Simulation summary

compound, space group, system, theory, result
TaScPb2O6, Pmm2, "Cl atom occupying an O lattice site (site 3 of 5), 8.33% Cl", DFT (r2SCAN), unit cell dimension a 4.017 Å; lattice constant b 7.974 Å; unit-cell parameter c 4.819 Å; avg. dopant–NN distance (2 neighbors) 2.737 Å; change in cell volume per atom 11.75 %
Cu8As, I4/mmm, -, DFT (r2SCAN), unit cell dimension a 7.677 Å; unit-cell parameter c 3.671 Å; theoretical density 8.954 g/cm^3; average distance from each atom to its closest neighbor 2.527 Å; shortest nearest-neighbor distance 2.504 Å
Ga6N3P2As, C222, -, DFT (r2SCAN), unit cell dimension a 5.032 Å; lattice constant b 14.82 Å; unit-cell parameter c 5.014 Å
AuV, P4/nmm, -, DFT (r2SCAN), unit cell dimension a 3.170 Å; unit-cell parameter c 6.125 Å